Simulation summary

Crystal & Symmetry & System & Method & Median free path (heat carriers) [nm] & Median speed (heat carriers) [km/s] & Median lifetime (heat carriers) [ps] \\
\hline
Cd$_{2}$SnSiP$_{4}$ & I$\bar{4}$, No. 82 & 300 K & r²SCAN & 410 & 2.6 & 120 \\
MgIn2VO6 & P1 & at 300 K & r2SCAN+U & 74 & 3.4 & 18 \\
SnGeS2 & Pmc21 & at 300 K & r2SCAN+rVV10 & 15 & 1.7 & 8.5 \\
HoBi$_{2}$O$_{4}$Cl & P4/mmm, No. 123 & 600 K & r²SCAN & 12 & 2.2 & 5.6 \\
GeSi$_{2}$As$_{3}$ & C2/m, No. 12 & 600 K & r2SCAN+rVV10 & 57 & 2.3 & 20 \\
CuMg2InS4 & I-42m & at 300 K & r²SCAN & 120 & 2.6 & 45 \\
Ba2NbN3 & C2/c & at 600 K & r²SCAN & 8.1 & 2.2 & 4.0 \\
AgNiAlF$_{6}$ & P$\bar{3}$1c, No. 163 & 600 K & r2SCAN+U & 2.6 & 1.9 & 1.5 \\
K$_{2}$LiCoH$_{6}$ & P$\bar{3}$m1, No. 164 & 300 K & r²SCAN & 26 & 3.3 & 8.7 \\
half-Heusler TiNiGe & - & 600 K & r²SCAN & 22 & 3.4 & 5.9 \\
Zn$_{3}$BeTe$_{4}$ & P$\bar{4}$3m, No. 215 & 600 K & r2SCAN+rVV10 & 130 & 2.1 & 62 \\
Li2PtF6 & P42/mnm & at 300 K & r²SCAN & 15 & 2.2 & 5.7 \\
MoTe$_{2}$ & P$\bar{6}$m2, No. 187 & 600 K & r2SCAN+rVV10 & 42 & 2.2 & 18 \\
Heusler Ru$_{2}$ZrSn & - & 600 K & r²SCAN & 17 & 2.3 & 8.0 \\
HfGeO$_{4}$ & I4$_{1}$/a, No. 88 & 300 K & r²SCAN & 57 & 3.2 & 16 \\
double perovskite Ca$_{2}$GaNbO$_{6}$ & - & 600 K & r²SCAN & 11 & 3.7 & 2.5 \\
CaTe2O5 & P21/c & at 300 K & r²SCAN & 20 & 2.0 & 9.0 \\
HfNH & F$\bar{4}$3m, No. 216 & 600 K & r²SCAN & 35 & 3.2 & 9.8 \\
bilayer ruthenate Ca$_{3}$Ru$_{2}$O$_{7}$ & - & 600 K & r²SCAN & 17 & 3.4 & 4.0 \\
AgAuSe$_{4}$ & P2/c, No. 13 & 600 K & r²SCAN & 18 & 1.5 & 10 \\
PbZr$_{3}$O$_{4}$F$_{6}$ & Fm$\bar{3}$m, No. 225 & 600 K & r²SCAN & 2.9 & 2.3 & 1.1 \\
Rb$_{4}$Fe$_{2}$O$_{5}$ & C2/c, No. 15 & 300 K & r2SCAN+U & 5.2 & 1.9 & 2.8 \\
Ca5MgS6 & C2/m & at 600 K & r²SCAN & 19 & 3.5 & 5.2 \\
Ba$_{2}$V$_{3}$O$_{9}$ & P2$_{1}$, No. 4 & 300 K & r2SCAN+U & 3.4 & 2.0 & 2.1 \\
CuInCr$_{4}$S$_{8}$ & F$\bar{4}$3m, No. 216 & 300 K & r²SCAN & 170 & 2.9 & 47 \\
Ba3MnTi2O9 & P63mc & at 600 K & r2SCAN+U & 24 & 3.2 & 6.5 \\
SmEr$_{3}$S$_{6}$ & P2$_{1}$/m, No. 11 & 300 K & r²SCAN & 37 & 2.2 & 17 \\
MgCoTeO$_{6}$ & P$\bar{3}$1c, No. 163 & 300 K & r2SCAN+U & 32 & 3.5 & 8.0 \\
As$_{2}$TeSe$_{2}$ & C2/m, No. 12 & 300 K & r2SCAN+rVV10 & 9.6 & 1.6 & 6.3 \\
ZnPdTeO6 & P-31c & at 600 K & r²SCAN & 15 & 3.2 & 4.7 \\
AgInTe$_{2}$ & I$\bar{4}$2d, No. 122 & 300 K & r2SCAN+rVV10 & 91 & 1.5 & 66 \\
Mg2MnNbO6 & P1 & at 600 K & r2SCAN+U & 17 & 4.2 & 3.2 \\